Simulation summary

Within r2SCAN+rVV10 with HSE06 band edges + a hydrogenic model with r2SCAN's band mass, Er on Cd's site in zinc-blende CdTe (F-43m) (remark: spin-orbit coupling matters here, and is left out; this method missed its lab check; 4f levels left out) is found to have a charge-state transition level (+1/0) referenced to the VBM of 1.56 eV and a charge-state transition level (+1/0) under the CBM of 0.01 eV.
The $\mathrm{H_{i}}$–$\mathrm{H_{i}}$ pair in ferroelectric orthorhombic hafnium(IV) oxide (charge -2, C1 symmetry, local vibrational mode: the 2nd highest of 6) was studied in DFT-r2SCAN, where its harmonic wavenumber equals 1627 cm⁻¹, its ω$_{harm}$ (96-site cell, 1 k-point) equals 1616 cm⁻¹ and its harmonic frequency with both H atoms of the defect replaced by D equals 1160 cm⁻¹.
BN in the cubic F-43m structure with 3.12% of the N atoms replaced by Si (2.7×10²¹ cm⁻³) (periodic array of neutral dopants, at the undoped r2SCAN lattice, site symmetry 3m, no spin-orbit coupling) was studied in LAK on r2SCAN geometries (remark: not checked against measurements; another form is close in energy, and other methods may prefer it), where its shift on doping of the fourth-lowest level into which the valence band edge splits (majority spin) equals 1.653 eV and its spectral weight of the fourth-lowest level into which the valence band edge splits (majority spin) equals 16 %.
gas-phase abstraction from SiH$_{2}$I$_{2}$ by NH$_{2}$ to form SiHI$_{2}$ and NH$_{3}$ was studied in ωB97X-D3(BJ), where its length of the new nitrogen–hydrogen bond in the second reaction product equals 1.01 Å, its Mayer bond order of the new N-H bond in the second product equals 1.00 and its Hirshfeld (stockholder) charge on the second product's N atom equals -0.33 e.
The reaction C(CH3)3* → H* + CH2C(CH3)2(g) (β-hydride elimination; the group's β H atom goes to a surface Ga atom that is two bonds from its site) at the two atoms of one dimer (Ga-C(CH3)3 and bare As) on otherwise clean GaAs(001) c(4x4)α (the dimer is the middle one of its block, 1.28 nm² cell) was studied in r2SCAN+rVV10, where its ZPE contribution to the activation energy equals -0.16 eV and its change in zero-point energy on reaction to the separated products equals -0.17 eV.
the gas-phase ligand exchange CuI + Al(C2H5)3 → Cu(C2H5) + Al(C2H5)2I was studied in collision-limit rate theory on PW6B95-D3(BJ)//ωB97X-D3(BJ) (remark: not checked against measurements; no saddle was found, and the real rate may be far lower; the pair may be trapped as a complex), where its log10 of an upper limit on the rate constant (cm³ molecule⁻¹ s⁻¹) at 100 °C in the high-pressure limit equals -11.4, its log10 of an upper limit on the rate constant (cm³ molecule⁻¹ s⁻¹) at 200 °C in the high-pressure limit equals -10.8, its log10 of an upper limit on the rate constant (cm³ molecule⁻¹ s⁻¹) at 300 °C in the high-pressure limit equals -10.4 and its log10 of an upper limit on the rate constant (cm³ molecule⁻¹ s⁻¹) at 400 °C in the high-pressure limit equals -10.1.
Within DFT-r2SCAN, tetragonal TaAl$_{3}$ (tantalum trialuminide) (No. 139) (D022 structure, in compression along [110], other stresses relaxed) (remark: past the first instability in r2SCAN) is found to have a (V − V$_{0}$)/V$_{0}$ at 14% strain in compression of -10.8 %, a (V − V$_{0}$)/V$_{0}$ at 16% strain in compression of -12.3 %, a (V − V$_{0}$)/V$_{0}$ at 18% strain in compression of -14.0 %, a (V − V$_{0}$)/V$_{0}$ at 20% strain in compression of -15.6 %, a (V − V$_{0}$)/V$_{0}$ at 22% strain in compression of -17.4 % and a (V − V$_{0}$)/V$_{0}$ at 24% strain in compression of -19.1 %.
Within r2SCAN molecular dynamics, one impact of a neutral 50 eV Ar atom on p(2×1)-O/Mo(110) with O at 0.5 ML in 3-fold hollow sites (incident along the normal, aimed at a point 0.1 Å from the highest atom, which is O, on a line that passes 0.10 Å from O 1.1 Å above the top and 1.65 Å from Mo at the top, slab at 0 K, depths below the host's highest atom, negative above it) (remark: one trajectory, not a mean) is found to have an instantaneous projectile kinetic energy (t = 0.8 fs) of 50.02 eV, an instantaneous projectile kinetic energy (t = 5 fs) of 49.86 eV, an instantaneous projectile kinetic energy (t = 9.2 fs) of 48.19 eV, an instantaneous projectile kinetic energy (t = 13.6 fs) of 39.23 eV, an instantaneous projectile kinetic energy (t = 17.7 fs) of 23.09 eV and an instantaneous projectile kinetic energy (t = 20 fs) of 13.35 eV.
An O atom (in O4Ru; bonded to Ru, and to Si of the surface) of reacted RuO4 (turned into CH3O4Ru (with CH3 from the slab, on Si)) on α-cristobalite SiO$_{2}$(101) slab with 4.9 Si-bound CH$_{3}$ per nm² of surface (coverage 0.61 per nm²) was studied in HSE06 ΔSCF on r2SCAN+rVV10 geometries (remark: not checked against measurements; other products may be lower), where its ΔBE(O 1s) vs. O bonded to Ru in RuO$_{4}$(g) equals -2.85 eV.
Within rev-vdW-DF2//r2SCAN+rVV10, the reaction HF(g) → F(surface) + 1/2 H2(g) on initially bare Au(111), after adsorbing 4.6 F per nm² (0.87 nm² cell) (remark: r2SCAN+rVV10 missed its lab check) is found to have an average reaction energy from zero to this coverage of 1.04 eV.
Within PBEsol on r2SCAN+rVV10 geometries, a Pca2_1 HfO$_{2}$ (100) slab in vacuum (6 cation layers) (polar axis c, 1×2 cell, bare, doped with 1 Mg for Hf and 1 O vacancy per 51 Å² cell, dopants in the middle layers) (remark: not checked against measurements; the doped film is only metastable; includes a rearrangement of a face) is found to have a solution energy of magnesium for host + rock-salt MgO → Mg-doped host + monoclinic HfO$_{2}$ of 1.414 eV per Mg and a magnitude of the doping-induced change in the vacuum-level step of 0.21 eV.
the reaction Al(N(CH3)2)3* → Al(N(CH3)2)2* + N(CH3)2* on Al/Ni-terminated NiAl(110) precovered with 2.4 dmap per nm² (1.64 nm² cell, dmap: 1-dimethylamino-2-propoxide) was studied in harmonic transition-state theory on optB88-vdW//rev-vdW-DF2 (remark: the same calculation in rev-vdW-DF2 missed its lab check on clean surfaces' barriers; the surface itself rearranges; the layer rearranges into a higher form than its reference, and a lower one may exist; the layer has a lower arrangement that the search missed; may be too fast, as any rise to the separated fragments isn't counted), where its log10 k$_{f}$(200 °C) in s⁻¹ equals 4.9, its log10 k$_{f}$(300 °C) in s⁻¹ equals 6.4 and its log10 k$_{f}$(400 °C) in s⁻¹ equals 7.5.
Within LAK on r2SCAN geometries, MgZnO$_{2}$:Sb (space group Pmc2₁) with Sb substituting 6.25% of Mg, [Sb_Mg] = 1.3×10²¹ cm⁻³ (ordered alloy, periodic array of neutral dopants, at the undoped r2SCAN lattice, site symmetry m, no spin-orbit coupling) (remark: the same calculation in HSE06 missed its lab check; another form is close in energy, and other methods may prefer it) is found to have a calculated doped-minus-undoped band gap difference using the host-like band edges of 0.334 eV.
Y on Ti's site in amorphous Ti42Si8N50 (mean over sites) was studied in RPBE on r2SCAN geometries (remark: not checked against measurements; a learned potential made the glass; some hops don't start from their lowest state; sites were chosen for an easy hop of the host's atom), where its hopping barrier to a neighbouring vacant Ti site equals 0.39 eV.
cluster of 6 Ta atoms on Pt(111) (lowest heaped or upright form) was studied in r2SCAN+rVV10 (remark: the program warned about an electronic state), where its min. d(Ta–Ta), intracluster equals 2.61 Å, its shortest adsorbate–Pt(surface) distance equals 2.45 Å, its overall charge state of the cluster from Bader charge analysis equals 4.44 e, its net spin magnetization of the cluster by Hirshfeld partitioning equals 0.0 μB and its adhesion energy of the cluster to the support, without cluster relaxation energy (positive = attractive) equals 24.92 eV.
The ligand transfer O* + BF3 → O-BF2* + F*, which hands F to a top Mg atom (originally bonded to 5 O) on (100)-oriented MgO with a clean surface (1.41 nm² cell) was studied in HSE06-D3(BJ)//r2SCAN+rVV10 (remark: not checked against measurements; a lower path may exist; the saddle may be that of another motion), where its forward activation barrier starting from the adsorbed reactant equals 2.32 eV, its transition-state energy vs. reactants at infinite separation equals 0.03 eV and its reverse activation barrier, E$_{a}$,rev equals 0.02 eV.
Within r2SCAN+rVV10, the reaction Si-H* + SiH3(NiPr2) → Si-NiPr2* + SiH4 (ligand's swap with surface hydrogen) on H-terminated Si(100)-(2×1) with one H per dimer atom (1.18 nm² cell) (remark: its k-points omit Γ, so the gap may be too wide) is found to have a slab ε$_{LUMO}$ referenced to the vacuum level (after the step, any evolved gas removed) of -3.06 eV.
Within PBEsol ΔSCF on r2SCAN geometries, O on N's site next to Sc on Ga's site in wurtzite GaN (P63mc) (charge +1, atom: Sc with 3 N at 2.04 to 2.06 Å and 1 O at 2.08 Å, part of the defect) (remark: such values missed their lab check, which had only other elements) is found to have a ΔE$_{B}$(Sc 2p) relative to Sc_Ga (q = 0) of 0.85 eV.
Within LDA on r2SCAN+rVV10 geometries, an orthorhombic (Pca2_1) ZrO$_{2}$(001) ferroelectric capacitor with W(110) electrodes at zero bias (8 cation planes thick, bcc W strained to fit the film, abrupt single-domain model, polarization counted from cubic fluorite, with 1 O removed for each outermost cation at its top interface) (remark: not checked against measurements; such voltages were far off in lab checks, mostly with the wrong sign) is found to have a V$_{built}$-in (top-electrode minus bottom-electrode electron barrier, zero electric displacement) of -0.70 V.
AsH$_{3}$ adsorbate on a clean AlN(10-10) substrate (coverage 1.08 per nm², intact) was studied in r2SCAN+rVV10 (remark: at best metastable, as a reacted form is lower in r2SCAN+rVV10), where its slab deformation energy equals 0.11 eV, its adsorbate distortion energy equals 0.10 eV, its interaction energy between the distorted adsorbate and distorted surface equals -1.16 eV, its change in nonlocal dispersion energy on adsorption equals -0.19 eV, its change in vibrational zero-point energy (ZPE) due to adsorption equals 0.07 eV and its highest harmonic vibrational frequency of the adsorbate equals 2294 cm⁻¹.
gaseous SiMe(OH)2 (name: dihydroxo(methyl)silicon) was studied in G0W0@ωB97X-D3(BJ)//ωB97X-D3(BJ) (remark: not checked against measurements), where its IE of occupied level 1, numbered from the top with degenerate levels merged equals 7.9 eV, its IE of occupied level 2, numbered from the top with degenerate levels merged equals 11.7 eV, its IE of occupied level 3, numbered from the top with degenerate levels merged equals 12.1 eV, its IE of occupied level 4, numbered from the top with degenerate levels merged equals 12.4 eV, its IE of occupied level 5, numbered from the top with degenerate levels merged equals 12.7 eV and its IE of occupied level 6, numbered from the top with degenerate levels merged equals 12.7 eV.
Sn on La's site in hexagonal La2O3 (P-3m1) (charge -2, spin 1/2, about C1 symmetry, nucleus: O with 5 La at 2.40 to 2.83 Å, 3.41 Å from the atom with the most spin) was studied in r2SCAN on HSE06 geometries (remark: this charge is never the stable one), where its oxygen-17 quadrupole coupling constant (QCC) equals 1.26 MHz and its Voronoi spin population of the atom equals 0.021 electrons.
$\mathrm{N_{i}}$ in tetragonal LaSi$_{2}$ (lanthanum disilicide) (No. 141) was studied in DFT-PBEsol (remark: not checked against measurements), where its defect formation energy relative to the lowest-energy N site at the La-rich limit where a native defect becomes spontaneous equals 0.47 eV.
Zn(C$_{2}$H$_{5}$)$_{2}$F(a) + RhF$_{5}$(a) → Rh(C$_{2}$H$_{5}$)F$_{5}$(a) + Zn(C$_{2}$H$_{5}$)F(a) on a Rh(111) surface was studied in harmonic transition-state theory on RPBE//rev-vdW-DF2 (remark: only an estimate, as no saddle converged; a reactant or product has no intact minimum; further bonds break past the saddle), where its base-10 logarithm of the per-site reverse rate constant in s⁻¹ at 300 °C and unit coverages equals -0.8.
The reaction Al* + SnCl4(g) → [1 Sn in Al's place, with 1 Cl adsorbed]* + AlCl3(g) at a top Al atom (originally bonded to 3 O) on clean (0001)-oriented α-Al$_{2}$O$_{3}$ slab (1.37 nm² cell) was studied in RPBE//r2SCAN+rVV10 (remark: not checked against measurements), where its ΔE$_{rxn}$ of the conversion equals 0.79 eV.
Mn on Ta's site in Ta4N5 (I4/m) was studied in DFT-r2SCAN (remark: not checked against measurements), where its solution energy of Mn relative to bulk Mn and bulk Ta equals 1.51 eV.
$\mathrm{Cu_{Ti}}$ in anatase titanium(IV) oxide (net spin 4 μB at charge +1 and 3 μB at charge 0) was studied in DD-r2SCAN + one-dimensional multiphonon theory with HSE06 coupling (remark: the same atoms are lower as another defect; the host also self-traps holes; from an extrapolated curve; such values missed their lab check badly, and real capture can be far faster), where its hole-capture cross section of the 0 charge state at 300 K, direct multiphonon process equals 7.6e-15 cm².
Within HSE06 on r2SCAN geometries, an O atom (bonded to 2 Ga and 1 Zn at 1.83 to 1.99 Å) in amorphous In-Ga-Zn oxide (In:Ga:Zn = 1:4:1) (defect-free, quenched sample 6) (remark: such values missed their lab check; a learned potential made the glass) is found to have a ¹⁷O NMR quadrupolar coupling parameter C_Q of 5.86 MHz.
Within PBEsol ΔSCF on r2SCAN+rVV10 geometries, a Si atom (bonded to 3 C and Cl) of intact adsorbed SiMe3Cl on pristine β-Si$_{3}$N$_{4}$(10-10) (coverage 0.76 per nm²) (remark: not checked against measurements; at best metastable, as a reacted form is lower) is found to have a Si 2p3/2 core-level shift with respect to Si bound to 3 C and Cl in gaseous trimethylchlorosilane of 0.78 eV.
A Mn-for-Ce substitution in fluorite CeO2 was studied in DD-RSH-CAM, where its nearest-neighbour distance d$_{NN}$ of Mn (neighbour: O), charge -3 equals 2.33 Å and its off-centre displacement of the Mn atom at charge -3 equals 0.12 Å.
Within B3LYP-D4/C-PCM, the second transition state in the aqueous oxidation of the Si-Si bond of SiH(SiH3)F-SiH3 (a cluster model of silicon) by H2O2 with HCl (3 further explicit waters, etchant at 1 mol/L, its parts already together, multistep oxidation; at this point: 2 Si-O bonds form, Si-Si breaks, O-O breaks and H transfer) is found to have an interatomic distance r(Si-Si) for the bond to the departing group of 2.428 Å, a magnitude of the unstable-mode frequency of 475 cm⁻¹, a d(Si–O) of the forming bond of 2.929 Å and a forming bond–leaving group bond angle of 104 °.
The reaction Hf-O + NH3 → Hf-NH2 + H-O of one molecule with one Hf-O bond in HfAl$_{2}$O$_{5}$ (amorphous) (at one 2.12 Å bond picked as typical, with the attacked Hf bonded to 6 O, and the leaving O to 2 Al and 1 Hf at angles of 117° and 132° to the bond) was studied in transition-state theory on r2SCAN+rVV10 (remark: not checked against measurements; a learned potential made the glass; other bonds change too; the search is unsure in glasses with a metal; the attacked bond doesn't fully break; no tunnelling or back reaction), where its log10(r/s⁻¹) for the per-bond rate r at 400 °C and an equilibrium gas pressure of 1 bar equals -14.6 and its log10(r/s⁻¹) for the per-bond rate r at 900 °C and an equilibrium gas pressure of 1 bar equals -6.4.